formula	symmetry	method	unit cell dimension a [Å]	unit cell dimension b [Å]	cell parameter along the c axis [Å]	ρ [g/cm3]	mean nearest-neighbour (NN) spacing [Å]	interaxial angle β in the conventional cell [deg]
Sn₃GeSSe₇	Cm, no. 8	HSE06+D3	14.14	3.739	12.93	5.522	2.600	116.9